Task: estimate the r2SCAN+rVV10 result for the band of the bend of OH bonded to Si (mixed with the Si-O stretch of OH bonded to Si; motion of the slab's own bonds; 2 modes per cell) at the reacting site before the step O-H* + SiMe3(NC4H8) → O-SiMe2(NC4H8)* + CH4 on α-cristobalite SiO$_{2}$(101) with a single-silanol density of 4.9 nm⁻² (1.6 nm² surface cell) (remark: such values missed their lab check in r2SCAN+rVV10).
Answer: harmonic vibrational frequency (intensity-weighted average) 982 cm^-1